{"formula": "MgNb4Rh5", "sg": "P4/mmm", "xc": "DFT (r2SCAN)", "principal component of the electric field gradient at the magnesium site [×10²¹ V/m²]": -0.01}
{"formula": "tetragonal intermetallic La2PdZn3Ga4", "sg": "P-4m2, No. 115", "xc": "DFT (r2SCAN)", "remark": "metallic, and in good metals electrons carry most of the heat", "Pugh ratio (K/G)": 2.11, "longitudinal wave velocity [km/s]": 4.37, "shear wave velocity [km/s]": 2.35, "average speed of sound [km/s]": 2.63, "Debye temperature (ΘD) [K]": 290, "lower limit of lattice thermal conductivity [W/mK]": 0.70}
{"formula": "tetragonal Ca4Bi2Sb (calcium bismuth antimonide)", "sg": "I-42d, No. 122", "xc": "r2SCAN+rVV10", "plasma frequency ωp [eV]": 1.91, "Fermi velocity vF (rms) [×10⁵ m/s]": 2.49, "ρ0 × λ [×10⁻¹⁶ Ω m²]": 38.1, "minimum plasma frequency [eV]": 1.82, "largest principal value of ωp [eV]": 1.95, "ρ × λ (best axis) [×10⁻¹⁶ Ω m²]": 36.1}
{"formula": "orthorhombic Na5FeF8 (sodium iron fluoride)", "sg": "Cmmm, No. 65", "xc": "r2SCAN+U", "hole effective density of states (Nv) at 300 K [cm^-3]": 9.1e+20, "ΔE to next VB (same spin) [eV]": 0.23, "energy offset to the valence-band maximum of the other spin channel [eV]": 0.60}